DFT results

Crystal & Case & Method & Remark & Result \\
\hline
SiBrCl$_{2}$(ads) on HfSi(210) (Si-term., b < c < a) & - & rev-vdW-DF2 & this method missed its lab check; some starts fell apart, so it may be short-lived & formation energy ΔE$_{f}$ with respect to gaseous HCl, SiH$_{4}$, HBr and H$_{2}$ -4.39 eV \\
interstitial fluorine in amorphous indium gallium zinc oxide (In:Ga:Zn = 3:1:2) & at a site where it rests at charge -1 as a fluoride ion, with F bonded to In at 2.18 Å, Ga at 2.32 Å, In at 2.34 Å, Zn at 2.50 Å, Fermi level at the conduction band minimum, against ½F2 & HSE06 (relaxed in HSE06) & a learned potential made the glass; not checked against measurements; one site in one model & charged-state formation energy (q = -1) -2.77 eV \\
O-site F in amorphous Ga-Zn mixed oxide ([Ga]:[Zn] = 2:1) & O site, pre-defect bonds 1.84/1.88 Å to Ga and 1.96 Å to Zn, E$_{F}$ = E$_{C}$, vs. ½F$_{2}$ and ½O$_{2}$ & DD-PBE0 & a learned potential made the glass; not checked against measurements; one site in one model; includes a lasting rearrangement of the glass & charged-state formation energy (q = +1) 0.09 eV \\
SiH2Cl adsorbed on Si-terminated Mo3Si(110) precovered with 8.9 Si per nm² & 1.35 nm² cell & RPBE//rev-vdW-DF2 & the same calculation in rev-vdW-DF2 missed its lab check on clean surfaces & formation energy relative to SiH$_{4}$(g), HCl(g) and H$_{2}$(g) -0.81 eV; E$_{ads}$ − E$_{ads}$(clean surface), positive if weaker 0.55 eV \\
CH$_{2}$ adsorbed on Ru(0001) precovered with 1.3 cod per nm² & 1.59 nm² cell, cod: 1,5-cyclooctadiene & r2SCAN+rVV10//rev-vdW-DF2 & the same calculation in rev-vdW-DF2 missed its lab check on clean surfaces & energy of formation from CH$_{4}$(g) and H$_{2}$(g) 0.46 eV \\
Co(CH3N(CH3)CH2CHN(CH3)CH3)Cl2 adsorbed on Co/Si-terminated CoSi2(110) & - & r2SCAN+rVV10//rev-vdW-DF2 & the same calculation in rev-vdW-DF2 missed its lab check; some starts fell apart, so it may be short-lived & energy of formation from Co(s), CH$_{4}$(g), NH$_{3}$(g), HCl(g) and H$_{2}$(g) 3.40 eV \\
CF$_{2}$/Rh(100) & - & RPBE//rev-vdW-DF2 & the same calculation in rev-vdW-DF2 missed its lab check & formation energy relative to HF(g), CH$_{4}$(g) and H$_{2}$(g) 2.39 eV \\
Ir(cyclo[CH2CH2CHCHCH2CHCHCH])Cp adsorbed on Ir(100) & - & rev-vdW-DF2 & this method missed its lab check; an adsorbate's ring lies on the surface, and has nearly left its metal & formation energy relative to Ir(s), CH$_{4}$(g) and H$_{2}$(g) 9.88 eV \\
adsorbed CH$_{2}$CHCHC on Si–Ti-terminated C54-TiSi$_{2}$(131) (lattice constants ordered a < b < c) & - & RPBE//rev-vdW-DF2 & the same calculation in rev-vdW-DF2 missed its lab check & energy of formation from CH$_{4}$(g) and H$_{2}$(g) 4.69 eV \\
near-interface oxygen vacancy in a-La$_{2}$O$_{3}$/a-SiO$_{2}$ & 2.2 Å from interface 2 on the amorphous La$_{2}$O$_{3}$ side, bonded to 4 La atoms, E$_{F}$ at the valence-band top of amorphous La$_{2}$O$_{3}$, relative to molecular O$_{2}$ & HSE & one site in one model; not converged with the cell's size; a lower structure may be missing; not checked against measurements & ΔH$_{f}$ (q = +2) -1.42 eV \\
interstitial O near the HfO$_{2}$/Si(001) interface & 0.9 Å into the Si from interface 2, the lower (001) face of Si against HfO2, bonded to 2 Si at charge 0, bonded to 2 Si at charge -2, Fermi level at the VBM of Si, against O2 molecules & HSE & one site in one model; not checked against measurements & ΔH$_{f}$ (q = 0) -3.48 eV \\
NH on Al/Co-terminated CoAl(110) in the presence of preadsorbed AlCl (6.6 × 10¹⁴ cm⁻²) & lateral cell area: 0.91 nm² & r2SCAN+rVV10//rev-vdW-DF2 & the same calculation in rev-vdW-DF2 missed its lab check on clean surfaces; the slab's lower magnetic state isn't used & energy of formation from NH$_{3}$(g) and H$_{2}$(g) -0.23 eV; E$_{ads}$ − E$_{ads}$(clean surface), positive if weaker 0.30 eV \\
AlH(acac) adsorbed on Al-terminated Ni2Al3(10-11) & acac: acetylacetonate & r2SCAN+rVV10//rev-vdW-DF2 & the same calculation in rev-vdW-DF2 missed its lab check & formation energy referenced to solid Al and gas-phase CH$_{4}$, H$_{2}$O and H$_{2}$ 2.18 eV \\
SiH$_{3}$ adsorbed on the Ni/Si-terminated (111) surface of NiSi precovered with 1.9 Me-amd per nm² & 1.54 nm² cell, Me-amd: N,N'-dimethylacetamidinate & rev-vdW-DF2 & this method missed its lab check on clean surfaces; the layer rearranges into a higher form than its reference, and a lower one may exist; the search may have missed a lower arrangement of the layer & energy of formation from SiH$_{4}$(g) and H$_{2}$(g) -0.69 eV \\
interstitial H near the interface of amorphous La2O3 on amorphous HfO2 & 0.7 Å into the amorphous La2O3 from interface 1, bonded to 1 O at charge +1, bonded to 1 Hf + 2 La at charge -1, Fermi level at the VBM of amorphous La2O3, against H2 molecules & HSE & one site in one model; its depth differs with its charge; not checked against measurements & ΔH$_{f}$ (q = +1) -2.35 eV \\
AlH$_{2}$(N(CH$_{3}$)$_{3}$) on RuAl(110) terminated by both Al and Ru & - & optB88-vdW//rev-vdW-DF2 & the same calculation in rev-vdW-DF2 missed its lab check & formation energy referenced to solid Al and gas-phase CH$_{4}$, NH$_{3}$ and H$_{2}$ -0.81 eV \\
CH3CH(CH2)O adsorbed on Si/Ti-terminated Ti5Si3(0001) & - & rev-vdW-DF2 & this method missed its lab check; the program warned about an electronic state; some starts fell apart, so it may be short-lived & formation energy relative to CH$_{4}$(g), H$_{2}$O(g) and H$_{2}$(g) -0.01 eV \\
SiHI$_{2}$ adsorbed on Si-terminated PtSi(011) (b < a < c) precovered with 17.7 Pt nm⁻² & lateral cell area: 1.58 nm² & rev-vdW-DF2 & this method missed its lab check on clean surfaces; a pose with a barely broken bond is lower; an adsorbed state may be short-lived & formation energy relative to HI(g), SiH$_{4}$(g) and H$_{2}$(g) -3.47 eV; E$_{ads}$ − E$_{ads}$(clean surface), positive if weaker -0.83 eV \\
interstitial H near the interface of Al2SiO5 on GaN(0001) & 2.8 Å into the amorphous Al2SiO5 from interface 2, the N face, (000-1), of GaN against Al2SiO5, bonded to 1 O at charge +1, bonded to 1 Al at charge -1, Fermi level at the VBM of GaN, against H2 molecules & r²SCAN & one site in one model; its depth differs with its charge; not checked against measurements & ΔH$_{f}$ (q = +1) -1.77 eV \\
Hf on Si's site near the interface of pseudomorphic Si0.75Ge0.25 on Si(001) & 2.1 Å into the Si0.75Ge0.25 from interface 1, at a site bonded to 4 Si, Fermi level at the VBM of Si0.75Ge0.25, against hcp Hf and Si & HISS & one site in one model; includes a wider rearrangement of the stack; a hybrid's energy for a metal is a doubtful reference; not checked against measurements & ΔH$_{f}$ (q = +2) 3.15 eV \\
CHCCHCHC/Pt(111) & - & RPBE//rev-vdW-DF2 & the same calculation in rev-vdW-DF2 missed its lab check & energy of formation from CH$_{4}$(g) and H$_{2}$(g) 7.04 eV \\
interstitial H near the interface of SiO2 on Ge(001) & 0.4 Å into the amorphous SiO2 from interface 2, bonded to 1 O at charge +1, bonded to 1 O at charge -1, Fermi level at the VBM of Ge, against H2 molecules & HISS & one site in one model; includes a wider rearrangement of the stack; its rebonding leaves an atom further out short of a bond; the H stays a proton, with its electrons on the stack's own atoms; its depth differs with its charge; not checked against measurements & ΔH$_{f}$ (q = -1) 1.34 eV \\
an O vacancy near the interface of orthorhombic HfO2(100) on amorphous Al2O3 & 1.3 Å into the amorphous Al2O3 from interface 1, at a site bonded to 3 Al, Fermi level at the VBM of orthorhombic HfO2, against O2 molecules & HISS & one site in one model; includes a wider rearrangement of the stack; not converged with the cell's size; a lower structure may be missing; not checked against measurements & ΔH$_{f}$ (q = +2) -2.32 eV \\
NiCl adsorbed on Al/Ni-terminated NiAl(110) precovered with 12.8 H per nm² & 0.94 nm² cell & optB88-vdW//rev-vdW-DF2 & the same calculation in rev-vdW-DF2 missed its lab check on clean surfaces & formation energy relative to Ni(s), HCl(g) and H$_{2}$(g) -0.67 eV; E$_{ads}$ − E$_{ads}$(clean surface), positive if weaker -0.08 eV \\